Computed values

Calculations on a (10-10) slab of hexagonal Cu1 O3 Si1 [No. 189] with r2SCAN+U+rVV10 yield a surface energy of 0.24 J/m².

Calculations on a (001) slab of tetragonal Hf1 Mg2 Te4 [No. 91] with r2SCAN+rVV10 (remark: may be polar) yield a surface energy of 0.53 J/m².

Calculations on a (111) slab of monoclinic Ag1 Ga2 Mg1 Na1 S6 Zn1 [No. 5] with r2SCAN yield a surface energy of 0.49 J/m².

Calculations on the (11-2) surface of BaTeSe [Cc] with r2SCAN+rVV10 (remark: may be polar) yield a surface energy of 0.49 J/m².

With r2SCAN, we obtain for the (21-30) surface of Ge2Nb9S6 [P-62m] a surface energy of 1.17 J/m².

With PBEsol, we obtain for a (010) slab of β-WB [No. 63] a surface energy of 2.93 J/m².

With r2SCAN, we obtain for a (112) slab of scheelite LuVO4 a surface energy of 1.06 J/m².

Calculations on a (111) slab of cubic Li3 O4 V1 [No. 215] with r2SCAN+rVV10 yield a surface energy of 0.91 J/m².

With r2SCAN, we obtain for the (100) surface of Li7Co(O2)8 [C2/m] a surface energy of 0.61 J/m².

With r2SCAN, we obtain for a (111) slab of orthorhombic Ni1 Pt1 Si2 [No. 31] (without spin polarization) a surface energy of 1.53 J/m².

Calculations on a (131) slab of orthorhombic Ca1 O4 Ta2 [No. 63] with r2SCAN (remark: perhaps lowered by a distortion) yield a surface energy of 0.66 J/m².

Calculations on a (110) slab of kesterite Cu2BeSnS4 with r2SCAN yield a surface energy of 0.87 J/m².

With r2SCAN+rVV10, we obtain for a (10-11) slab of hexagonal Al2 Te3 [No. 169] (remark: perhaps lowered by a distortion) a surface energy of 0.55 J/m².

Calculations on a (100) slab of tetragonal La1 P2 Rh2 [No. 129] with r2SCAN yield a surface energy of 1.02 J/m².

Calculations on a (110) slab of orthorhombic Co1 Ge2 La1 [No. 63] with r2SCAN yield a surface energy of 1.17 J/m².

Calculations on the (100) surface of AlTi7N8 [Fm-3m] with r2SCAN yield a surface energy of 1.50 J/m².

With r2SCAN, we obtain for a (311) slab of cubic Mo1 Si1 Ti2 [No. 216] a surface energy of 1.96 J/m².

With r2SCAN, we obtain for the (10-2) surface of AcRhSi3 [C2/m] a surface energy of 1.13 J/m².

With r2SCAN, we obtain for a (11-20) slab of 4H-SrMnO3 [No. 194] a surface energy of 1.30 J/m².

With r2SCAN, we obtain for a (010) slab of orthorhombic Au2 Ba1 Pt1 Rb1 [No. 63] a surface energy of 0.12 J/m².

With r2SCAN, we obtain for a (100) slab of spinel Zr3N4 a surface energy of 1.21 J/m².

With r2SCAN, we obtain for a (101) slab of tetragonal Cs1 In1 O2 [No. 122] (another cut of the same face) a surface energy of 0.76 J/m².

Calculations on a (-122) slab of triclinic Cu1 Ge1 Pt14 [No. 2] with r2SCAN yield a surface energy of 1.61 J/m².

With r2SCAN+rVV10, we obtain for a (010) slab of triclinic Ge8 Se24 Si3 Zr1 [No. 1] (remark: perhaps lowered by a distortion) a surface energy of 0.55 J/m².